[r2SCAN] Sc4Mn2CH [Fd-3m]: volume = 16.1 Å³ per atom
[r2SCAN] Os3Te [P63/mmc]: volume = 15.6 Å³ per atom
[r2SCAN+rVV10] ScAg3GaBi3 [P3m1]: volume = 24.2 Å³ per atom
[HSE06+D3] NdPd3H4 [Imm2]: volume = 10.5 Å³ per atom
[r2SCAN] Hf3TiN5 [Cmc21]: volume = 11.4 Å³ per atom
[HSEsol] CdIn4I4Br2 [P4/mnc]: volume = 33.3 Å³ per atom
[r2SCAN] Pt3AgO [Pmmm]: volume = 14.9 Å³ per atom
[r2SCAN+U] Ba2NiPdO5 [Pmma]: volume = 15.4 Å³ per atom
[r2SCAN+rVV10] CsIn4Bi3 [R-3c]: volume = 38.2 Å³ per atom
[r2SCAN] Au2GeMoO6 [C2221]: volume = 13.5 Å³ per atom
[r2SCAN+U] BaCo2RuO5 [Cm]: volume = 13.0 Å³ per atom
[r2SCAN+rVV10] Sr2VO4F [P-1]: volume = 15.1 Å³ per atom
[r2SCAN] InAl3O6 [C2/c]: volume = 10.5 Å³ per atom
[r2SCAN] tristrontium diarsenide [Cmcm], spin polarisation off: volume = 34.1 Å³ per atom
[r2SCAN+rVV10] B2O2S [R-3c]: volume = 15.2 Å³ per atom
[r2SCAN] Sr2SbF [Pmmn]: volume = 30.1 Å³ per atom